Al2AsPO8 (space group I-4), +1.2% biaxial strain in the (001) plane
functional: PBEsol
lattice constant a: 7.270 angstrom
c: 14.88 angstrom
D_calc: 2.431 g cm⁻³
nearest-neighbor distance averaged over all atoms: 1.636 angstrom
distance from phosphorus to the closest atom in its first coordination shell: 1.534 angstrom
maximum first-shell bond length around phosphorus: 1.535 angstrom

Li₂InSb (space group P4/mmm, No. 123), +0.8% (001) biaxial strain
functional: PBEsol
lattice constant a: 3.390 angstrom